Calculated properties

compound; symmetry; functional; mean atomic volume [Å³/atom]
HfZrSi; P6_3/mmc, hexagonal; BEEF-vdW; 19